First-principles data

When the reaction H2O(g) → OH* + H* (dissociative adsorption) at two neighbouring top atoms (bare C and bare C) on otherwise H-passivated C(111) diamond surface (lateral cell area of 0.88 nm²) is calculated with r2SCAN+rVV10, the O-C distance at the transition state (a bond that the reaction forms) is 3.46 Å, the H-C distance at the transition state (a bond that the reaction forms) is 1.17 Å, the O-H distance at the transition state (a bond that the reaction breaks) is 1.52 Å and the lower bound on the transition state's imaginary frequency is 130 cm-1.